First-principles data

When Ni3AuN (Pmmm) is calculated with r²SCAN, the Ni 3d partial density of states at the Fermi level per eV per Ni atom is 0.67, the Au 5d partial density of states at the Fermi level per eV per Au atom is 0.16 and the N 2p partial density of states at the Fermi level per eV per N atom is 0.34. When Ti2VMo5 (I4/mmm) is calculated with r²SCAN, the Ti 3d partial density of states at the Fermi level per eV per Ti atom is 1.09, the V 3d partial density of states at the Fermi level per eV per V atom is 0.99 and the Mo 4d partial density of states at the Fermi level per eV per Mo atom is 0.84. When Sc5Se2 (C2/c) is calculated with r²SCAN, the Sc 3d partial density of states at the Fermi level per eV per Sc atom is 1.14 and the Se 4p partial density of states at the Fermi level per eV per Se atom is 0.067. We ran r²SCAN on Lu2Rh3Cd (P-3m1) and found that its Lu 5d partial density of states at the Fermi level per eV per Lu atom is 0.19, its Lu 4f partial density of states at the Fermi level per eV per Lu atom is 0.002, its Rh 4d partial density of states at the Fermi level per eV per Rh atom is 0.12 and its Cd 4d partial density of states at the Fermi level per eV per Cd atom is 0.006. When Y2Rh3Cu (R-3m) is calculated with r²SCAN, the Y 4d partial density of states at the Fermi level per eV per Y atom is 0.56, the Rh 4d partial density of states at the Fermi level per eV per Rh atom is 0.77 and the Cu 3d partial density of states at the Fermi level per eV per Cu atom is 0.35. When Tl2PtI5 (Fmmm) is calculated with r²SCAN+rVV10, the Tl 6s partial density of states at the Fermi level per eV per Tl atom is 0.002, the Tl 6p partial density of states at the Fermi level per eV per Tl atom is 0.002, the Pt 5d partial density of states at the Fermi level per eV per Pt atom is 0.16 and the I 5p partial density of states at the Fermi level per eV per I atom is 0.060. When Pd3Ga (Cmcm) is calculated with r²SCAN, the Pd 4d partial density of states at the Fermi level per eV per Pd atom is 0.34, the Ga 4s partial density of states at the Fermi level per eV per Ga atom is 0.12 and the Ga 4p partial density of states at the Fermi level per eV per Ga atom is 0.28. When PdCuSi (P4/nmm) is calculated with r²SCAN, the Pd 4d partial density of states at the Fermi level per eV per Pd atom is 0.24, the Cu 3d partial density of states at the Fermi level per eV per Cu atom is 0.13 and the Si 3p partial density of states at the Fermi level per eV per Si atom is 0.46.